Within DD-PBE0, an interstitial N2 molecule in amorphous InGaZnO4 (cooled at 3 K/ps) (at a site beside a void where it rests at charge 0 as an N2 molecule, with N bonded to no metal, and N bonded to no metal, Fermi level at the conduction band minimum, against N2 gas) (remark: a learned potential made the glass; not checked against measurements; without dispersion; one site in one model) is found to have a defect formation energy, q = 0 of 1.63 eV.
a single water molecule incorporated molecularly or as two hydroxyl groups in amorphous indium gallium zinc oxide (In:Ga:Zn = 1:3:6) (mean over sites beside voids, Fermi level at the conduction band minimum, against water vapour) was studied in r2SCAN (remark: a learned potential made the glass; not checked against measurements, and a related check on crystals missed; without dispersion), where its formation energy (charge 0, as two hydroxyls) equals -1.28 eV and its formation energy (charge 0, as a whole molecule) equals -0.84 eV.
Within optB88-vdW//rev-vdW-DF2, NH2N adsorbed on Ni(111) (remark: the same calculation in rev-vdW-DF2 missed its lab check) is found to have a formation energy referenced to gas-phase NH3 and H2 of 0.97 eV.
Within optB88-vdW//rev-vdW-DF2, OH adsorbed on Rh(111) (remark: the same calculation in rev-vdW-DF2 missed its lab check) is found to have a formation energy referenced to gas-phase H2O and H2 of -0.05 eV.
Within optB88-vdW//rev-vdW-DF2, the adsorption system SiHOC(CH3)(CHC(CH3)(O)) on iridium (111) (remark: the same calculation in rev-vdW-DF2 missed its lab check) is found to have a ΔE_form (ref. CH4(g), H2O(g), SiH4(g), H2(g)) of 1.79 eV.
CH3C(CH)CH2 adsorbed on RhAl(110) exposing both Al and Rh atoms was studied in RPBE//rev-vdW-DF2 (remark: the same calculation in rev-vdW-DF2 missed its lab check), where its formation energy referenced to gas-phase CH4 and H2 equals 4.96 eV.
atomic H adsorbed on Si-terminated HfSi(210) (axes b < c < a) was studied in RPBE//rev-vdW-DF2 (remark: the same calculation in rev-vdW-DF2 missed its lab check), where its ΔE_f (vs. H2(g)) equals -0.07 eV.
Mo(110) with adsorbed Al(CH3)Br was studied in optB88-vdW//rev-vdW-DF2 (remark: the same calculation in rev-vdW-DF2 missed its lab check; a bond is so stretched that an adsorbate may be little more than its pieces; some starts fell apart, so it may be short-lived), where its formation energy w.r.t. Al(s) + HBr(g) + CH4(g) + H2(g) equals -2.82 eV.
Ru(Me-amd)(CO)2 adsorbed on Ru(0001) (Me-amd: N,N'-dimethylacetamidinate) was studied in RPBE//rev-vdW-DF2 (remark: the same calculation in rev-vdW-DF2 missed its lab check), where its E_form (ref. Ru(s), CH4(g), NH3(g), H2O(g), H2(g)) equals 8.79 eV.
Mo(NH)(OH)Cl adsorbed on the Mo/N-terminated (001) surface of β-Mo2N was studied in r2SCAN+rVV10//rev-vdW-DF2 (remark: the same calculation in rev-vdW-DF2 missed its lab check), where its E_form (ref. Mo(s), HCl(g), NH3(g), H2O(g), H2(g)) equals -3.23 eV.
Within r2SCAN+rVV10//rev-vdW-DF2, Ti(N(CH3)2)CpN adsorbed on N/Ti-terminated TiN(100) (remark: the same calculation in rev-vdW-DF2 missed its lab check) is found to have a formation energy w.r.t. Ti(s) + CH4(g) + NH3(g) + H2(g) of 4.75 eV.
Within optB88-vdW//rev-vdW-DF2, CH2NH2 on the Si/Ti-terminated C54 TiSi2(131) surface (a < b < c setting) (remark: the same calculation in rev-vdW-DF2 missed its lab check) is found to have a reaction energy to form it from the gases CH4, NH3 and H2 of -0.01 eV.
one added water molecule (whole or as two hydroxyls) in amorphous In-Zn oxide (In:Zn = 1:3) (at a site beside a void where it rests at charge 0 as two hydroxyls, with O bonded to Zn at 1.96 Å, Zn at 2.08 Å, Zn at 2.48 Å, and O bonded to Zn at 2.07 Å, In at 2.16 Å, Zn at 2.37 Å, Fermi level at the conduction band minimum, against water vapour) was studied in HSE06 (relaxed in HSE06) (remark: a learned potential made the glass; not checked against measurements, and a related check on crystals missed; without dispersion; one site in one model), where its defect formation energy, q = 0 equals -0.76 eV.
Within rev-vdW-DF2, CH3N* on Al-terminated Al3Ta(110) (remark: this method missed its lab check) is found to have a reaction energy to form it from the gases CH4, NH3 and H2 of -0.02 eV.
the PF adsorbate on a Ni/Si-terminated NiSi(010) slab (bulk axes b < a < c) was studied in optB88-vdW//rev-vdW-DF2 (remark: the same calculation in rev-vdW-DF2 missed its lab check), where its reaction energy to form it from the gases HF, PH3 and H2 equals -1.63 eV.
N_O in amorphous In-Zn oxide (In:Zn = 1:5) (at an O site originally bonded to Zn at 2.08 Å, Zn at 2.08 Å, In at 2.20 Å, In at 2.31 Å, Fermi level at the conduction band minimum, against ½N2 and ½O2) was studied in HISS (remark: a learned potential made the glass; not checked against measurements, and a related check on crystals missed; a single hole may be bound too weakly; one site in one model), where its defect formation energy, q = 0 equals 4.87 eV.